Within r2SCAN, the samarium scandium vanadium oxide Sm$_2$ScV$_3$O$_{12}$ (I4$_1$/amd, No. 141) is found to have a density of 4.77 g/cm³ and an energy above competing phases of 26 meV/atom.
Ge$_2$MoSe$_2$F$_4$ (P-6m2, No. 187) was studied in rev-vdW-DF2, where its density equals 4.78 g/cm³ and its energy above competing phases equals 203 meV/atom.
the strontium rhenium nitride SrReN$_3$ (R3c, No. 161) was studied in r2SCAN, where its density equals 8.10 g/cm³, its energy above competing phases equals 84 meV/atom and its cohesive energy equals 5.35 eV/atom.
Within r2SCAN, the magnesium zinc arsenide Mg$_2$ZnAs$_2$ (P3m1, No. 156) is found to have a density of 4.38 g/cm³ and a cohesive energy of 2.73 eV/atom.
Within r²SCAN+rVV10, the Th-Rh-Ga compound ThRhGa (P-62m, No. 189) is found to have a density of 11.16 g/cm³, an energy above competing phases of -57 meV/atom, a cohesive energy of 6.02 eV/atom and a states at Fermi level of 0.57 per eV per atom.
Within r²SCAN+rVV10, cesium astatide (Fm-3m, No. 225) is found to have a density of 4.74 g/cm³ and an energy above competing phases of 42 meV/atom.
the lithium thallium boride Li$_5$TlB$_4$ (P-3m1, No. 164) was studied in r2SCAN, where its density equals 3.41 g/cm³, its cohesive energy equals 3.62 eV/atom and its states at Fermi level equals 0.208 per eV per atom.
the Li-W-Ir compound LiWIr$_2$ (R3m, No. 160) was studied in r2SCAN, where its density equals 16.47 g/cm³, its cohesive energy equals 6.12 eV/atom and its states at Fermi level equals 0.48 per eV per atom.
Within r2SCAN, Li6CaCd2O6 (R-3) is found to have a density of 4.38 g/cm³, an energy above competing phases of 9 meV/atom and a cohesive energy of 4.00 eV/atom.
the Li-In compound Li$_7$In (Fm-3m, No. 225) was studied in r2SCAN, where its density equals 1.77 g/cm³, its energy above competing phases equals 24 meV/atom, its cohesive energy equals 1.82 eV/atom and its states at Fermi level equals 0.45 per eV per atom.
Within r2SCAN, LaInSn2 (P4/mmm) is found to have a density of 7.43 g/cm³, an energy above competing phases of -4 meV/atom, a cohesive energy of 3.81 eV/atom and a states at Fermi level of 0.46 per eV per atom.
Within r2SCAN, Ti$_4$Au$_2$C$_2$N (P-3m1, No. 164) is found to have a density of 9.21 g/cm³, an energy above competing phases of 28 meV/atom, a cohesive energy of 6.10 eV/atom and a states at Fermi level of 0.63 per eV per atom.
Within r²SCAN+rVV10, β-manganese sulfide (F-43m, No. 216) is found to have a density of 3.45 g/cm³, an energy above competing phases of -66 meV/atom and a cohesive energy of 4.37 eV/atom. As measured, it has a density of 3.289 g/cm³ (β). As measured, MnS (Fm-3m) has a cohesive energy of 185 kcal/mol (six-coordinate structure).
the Re-Tc compound Re$_3$Tc (Pm-3m, No. 221) was studied in LDA, where its density equals 19.13 g/cm³ and its states at Fermi level equals 0.92 per eV per atom.
the silver nickel oxide Ag$_2$NiO$_2$ (C2/m, No. 12) was studied in r2SCAN, where its density equals 8.53 g/cm³, its energy above competing phases equals 34 meV/atom, its cohesive energy equals 3.83 eV/atom and its states at Fermi level equals 0.32 per eV per atom.
pyrite-type cadmium peroxide was studied in r2SCAN, where its density equals 6.39 g/cm³, its energy above competing phases equals 177 meV/atom and its cohesive energy equals 2.92 eV/atom.
the Yb-Au-Tl compound YbAuTl (P-62m, No. 189) was studied in r2SCAN, where its density equals 13.34 g/cm³, its energy above competing phases equals 19 meV/atom, its cohesive energy equals 3.14 eV/atom and its states at Fermi level equals 0.98 per eV per atom.
Within PBEsol, the Cs-Rb-Au compound CsRbAu (Cmcm, No. 63) is found to have a density of 4.55 g/cm³ and a states at Fermi level of 0.51 per eV per atom.
Within r²SCAN+rVV10, MoO$_3$·H$_2$O (P2$_1$/c, No. 14) is found to have a density of 3.76 g/cm³, an energy above competing phases of 7 meV/atom and a cohesive energy of 4.80 eV/atom. Experiment gives H2MoO4 (phase not stated) a density of 3.112 g/cm³.
CdZnBe2Te4 (I-4) was studied in vdW-DF3-opt2, where its density equals 5.51 g/cm³ and its energy above competing phases equals 18 meV/atom.
sodium orthotantalate (C2/m, No. 12) was studied in r2SCAN, where its density equals 4.56 g/cm³, its energy above competing phases equals 46 meV/atom and its cohesive energy equals 5.29 eV/atom.
Within LDA, the Cs-Ag-Pb compound CsAgPb$_3$ (I-4m2, No. 119) is found to have a density of 8.95 g/cm³ and a states at Fermi level of 0.65 per eV per atom.
CsAlP$_2$O$_7$ (P2$_1$/c, No. 14) was studied in r²SCAN+rVV10, where its density equals 3.83 g/cm³, its energy above competing phases equals -24 meV/atom and its cohesive energy equals 5.62 eV/atom.
Within r2SCAN, the Tc-Be compound TcBe$_2$ (P6$_3$/mmc, No. 194) is found to have a density of 6.65 g/cm³, an energy above competing phases of -94 meV/atom, a cohesive energy of 5.04 eV/atom and a states at Fermi level of 0.39 per eV per atom.
Within r2SCAN, Sr6CaH12Br2 (P-6) is found to have a density of 3.59 g/cm³, an energy above competing phases of 5 meV/atom and a cohesive energy of 3.01 eV/atom.
Within r²SCAN+rVV10, K$_2$Na(BF$_4$)$_3$ (P2$_1$3, No. 198) is found to have a density of 2.26 g/cm³, an energy above competing phases of 46 meV/atom and a cohesive energy of 5.02 eV/atom.
CsSbSCl$_2$ (Cm, No. 8) was studied in r²SCAN+rVV10, where its density equals 3.63 g/cm³, its energy above competing phases equals 102 meV/atom and its cohesive energy equals 3.13 eV/atom.
NaBiTeO$_6$ (P312, No. 149) was studied in r2SCAN, where its density equals 5.92 g/cm³, its energy above competing phases equals 84 meV/atom and its cohesive energy equals 3.69 eV/atom.
Within r²SCAN+rVV10, the calcium lead copper telluride CaPbCu$_2$Te$_3$ (Pnma, No. 62) is found to have a density of 6.46 g/cm³, an energy above competing phases of 104 meV/atom and a cohesive energy of 3.63 eV/atom.
Within PBE, Na$_2$Zn$_3$As$_2$Te (P6$_3$mc, No. 186) is found to have a density of 4.52 g/cm³, an energy above competing phases of -1 meV/atom and a cohesive energy of 2.18 eV/atom.
Within r²SCAN+rVV10, BaMgSnS4 (I222) is found to have a density of 3.55 g/cm³ and a cohesive energy of 4.24 eV/atom.
the potassium sodium cadmium oxide KNaCdO$_2$ (C2/c, No. 15) was studied in r2SCAN, where its density equals 4.00 g/cm³, its energy above competing phases equals 1 meV/atom and its cohesive energy equals 3.06 eV/atom.